First-principles data

Compound & Symmetry & Case & Method & Remark & Result \\
\hline
ruthenium & P6$_3$/mmc & Al_Ru–P_Ru defect pair, 2.95 Å pair in a 96-site cell, parent sites 2.71 Å apart, 3 host atoms common to both first shells & PBEsol on rescaled r2SCAN geometries & the same calculation in r2SCAN missed its lab check on indium's pairs in Cu and Ag; the interaction reaches far, so further shells and periodic images may matter; may not be converged with the k-mesh & binding energy (positive for attraction) 0.009 eV \\
the aqueous cleavage of the Ge-Si bond of GeH(SiH3)(OH)-SiH3 (a cluster model of SiGe) by F⁻ with NH4⁺ & - & 3 further explicit waters, etchant at 1 mol/L, its parts already together, an alternative to the lowest path found, direct path with no adduct & ωB97M-V/SMD//B3LYP-D4 & this method missed its lab check; ωB97M-V's barriers for Ge and SiGe are far above those from measured etch rates & effective activation Gibbs energy at 25 °C (maximum rise above the lowest preceding minimum, reactants included) 147.2 kJ mol⁻¹ \\
a free-standing (112) film of 8 cation layers cut from tetragonal (P42/nmc) Hf0.5Zr0.5O2 & - & indexed on a 3.6 × 3.6 × 5.2 Å cell, Hf and Zr in alternate planes, with 3 HCl taken up on each face per 37 Å² cell & PBEsol on r2SCAN+rVV10 geometries & not checked against measurements; it may have no barrier to the lower form; only metastable & E$_{surf}$ (mean of both faces, relative to the crystal and free HCl at 0 K) -0.4 J/m²; ΔE vs. bulk m-phase (P21/c) and free HCl at 0 K 0.3 meV per cation \\
a-In-Ga-O (cation ratio In:Ga = 3:1) & - & In atom (bonded to 6 O; 3.60 Å from the defect) at an O vacancy with one H 2.3 Å away (charge -1; as H on metal; the missing O was bonded to 4 In; the metals nearest to the vacant site are Ga at 1.6 Å, In at 2.2 Å, In at 2.3 Å, In at 2.6 Å and In at 3.7 Å) & LAK on r2SCAN geometries & such values missed their lab check, which had only other elements; a learned potential made the glass; it may ionize in a larger cell; metals trap two of the electrons, and in HSE06 such forms are almost never as stable as charge +1 & nuclear quadrupole interaction constant C_Q(¹¹⁵In) 206 MHz \\
hydroxylated monoclinic HfO2(-111), with 2.3 terminal OH, 2.3 bridging OH and 2.3 H2O per nm² & - & recoil ejection of OH from the surface, 8.088 eV center-of-mass recoil of OH along the outward normal, with its O atom 0.56 Å below the highest atom and 1 O-Hf bond to the substrate, cell area 1.31 nm², T = 0 K, one trajectory & r2SCAN molecular dynamics & the fragment may still share charge with the slab where its flight was stopped & ΔE$_{pot}$ at 5.74 fs 0.98 eV; ΔE$_{pot}$ at 11.95 fs 2.09 eV; ΔE$_{pot}$ at 17.64 fs 2.85 eV; ΔE$_{pot}$ at 25 fs 3.59 eV; ΔE$_{pot}$ at 32.88 fs 4.09 eV; ΔE$_{pot}$ at 41.33 fs 4.56 eV \\
monoclinic zirconia & - & Si$_{\mathrm{Zr}}$–Ta$_{\mathrm{Zr}}$ center, energetically preferred configuration in each charge state & DD-r2SCAN & not checked against measurements & charge-state -1 relaxation volume, Fermi level pinned to the valence band edge 6.5 Å³; ΔV$_{rel}$ (q = -1, E$_F$ = E$_C$) 6.2 Å³; slope of defect formation energy vs. (001) biaxial tensile strain, charge state -1, Fermi level at VBM 39 meV/%; ∂E$_{form}$/∂ε for [100] uniaxial loading with free lateral relaxation, tensile strain positive, charge -1, Fermi energy at the VBM -127 meV/% \\
a shorted capacitor of wurtzite Al0.67Sc0.33N (0001) between W(110) electrodes & - & 8 cation planes thick, ordered alloy with zigzag chains of the rarer cation, bcc W strained to fit the film, abrupt single-domain model, polarized from bottom to top, with one N moved from the film's outermost layer into the electrode at the top interface, one per 83 Å², neutral cell, planes counted from the interface that the polarization points away from & r2SCAN+rVV10 & not checked against measurements & mean QTAIM charge of the cations in cation plane 7 2.22 e; mean QTAIM charge of the cations in cation plane 8 1.89 e \\
uncovered (0001) surface of the hexagonal phase of La$_2$O$_3$ & - & ordered monolayer of the carboxylic acid C11H5F17O2 (R-COOH → RCOO* + H*, R = 1H,1H,2H,2H-perfluorodecyl, H* on a surface anion), coverage 3.74 molecules nm⁻², 2 per surface cell & rev-vdW-DF2 & includes a rearrangement of the surface & total number of gauche linkages in the tails 0 per cell; average number of bonds to the surface 4 per molecule; mean molecule–substrate oxygen–lanthanum bond distance 2.79 Å \\
OH-terminated amorphous SiO$_2$ (4.1 OH nm⁻²) & - & band of the bend of OH bonded to Si (mixed with the motion of the slab's own bonds; the higher in wavenumber of 2 such; one mode per cell) at the reacting site before the step O-H* + Si2Cl6 → O-Si(SiCl3)Cl2* + HCl (SiCl3 = trichlorosilyl), A$_{cell}$ = 1.5 nm² & PBEsol & not checked against measurements; one small patch, and a learned potential made the glass; less sure, as it couples to atoms that were held & IR intensity per cell with the field normal to the surface 76 km/mol \\
a-In-Ga-O (cation ratio In:Ga = 2:1) & - & Ga atom (bonded to 5 O at 1.86 to 2.05 Å), pristine, quenched model 8 & r2SCAN with semicore states & such values missed their lab check; a learned potential made the glass & C_Q (e²qQ/h) of ⁷¹Ga -9.4 MHz \\
a-In-Ga-O (cation ratio In:Ga = 1:5) & - & O atom (bonded to 3 Ga; 3.68 Å from the defect) at an O vacancy with two H 4.2 and 7.2 Å away (charge +2; as one H on metal and a hydroxyl; the missing O was bonded to 3 Ga; the metals nearest to the vacant site are Ga at 1.9 Å, Ga at 2.2 Å, Ga at 2.3 Å, Ga at 3.0 Å and Ga at 3.0 Å) & r²SCAN & such values missed their lab check; a learned potential made the glass & ¹⁷O quadrupole coupling constant (C_Q) 4.07 MHz; quadrupolar asymmetry 0.71 \\
N dangling bond (backed by two Ga and one Al) near the interface of SiO$_2$ on the polar faces of Al$_{0.25}$Ga$_{0.75}$N & - & 0.8 Å into the Al0.25Ga0.75N from interface 2, the N face, (000-1), of Al0.25Ga0.75N against SiO2, total charge 0, reaction: N• + H2 → N-H + H & r²SCAN & one path at one site in one model; the top is that of the reactants' approach, before the bond breaks; not checked against measurements & energy at the top of the minimum-energy path relative to the unreacted neutral dangling bond and isolated H$_2$ 0.56 eV \\